DFT results

beta-Si3N4 [P63/m], Hf on Si's site, charge -1, spin 1/2, about Cs symmetry, nucleus: N with 2 Si at 1.65 to 1.68 Å and 1 Hf at 2.00 Å, 2.0 Å from the atom with the most spin, mean of 2 alike / HSE06 hybrid DFT / ¹⁴N Fermi contact hyperfine constant: 6.00 MHz / axial part b of the ¹⁴N hyperfine interaction (A∥ = a_iso + 2b): 1.23 MHz / CQ(¹⁴N): 1.36 MHz / EFG asymmetry parameter η: 0.68 / atomic spin population (Voronoi partitioning): 0.045 electrons / net s-electron spin within the atom's projector augmented-wave sphere: 0.002 electrons